Compound	Space group	System	Theory	Result
NiCoSi₄	R-3m	(11-20)-oriented surface, ISPIN = 1	DFT (PBEsol)	surface energy 1.79 J/m2
PdPt8	I4/mmm	(211) surface	DFT (r2SCAN)	work function 5.27 eV
Ni₇Hf₃	P-1	-	DFT (r2SCAN)	formation energy -0.47 eV/atom
Zr3ZnN	Cmcm	(130) surface	r2SCAN+rVV10	surface energy 2.03 J/m2
Ag2ZnIn2S5	C2221	-	r2SCAN+rVV10	density 4.81 g/cm³; energy above competing phases 13 meV/atom; cohesive energy 3.49 eV/atom
Zr4ZnSi	P4/mcc	(332) surface	DFT (r2SCAN)	work function 3.86 eV
CsZnPO₄ (cesium zinc phosphate)	Pna2₁	(010)-oriented surface	r2SCAN+rVV10	surface energy 0.64 J/m2
W₁₆SnBa₇O₄₈	Cm	-	DFT (r2SCAN)	net magnetic moment 0.00 μB/atom
MgTeO₄	P2/c	-	hybrid DFT (HSE06)	calculated least direct gap 3.76 eV
Al₂Pd₂La	P4/nmm	(111)-oriented surface	DFT (r2SCAN)	surface energy 1.30 J/m2
Sn₃Ba	P6₃/mmc	(10-11)-oriented surface	DFT (r2SCAN)	surface energy 0.35 J/m2
SmNaO₂	R-3m	-	DFT (r2SCAN)	shear modulus 50 GPa; Young's modulus 125 GPa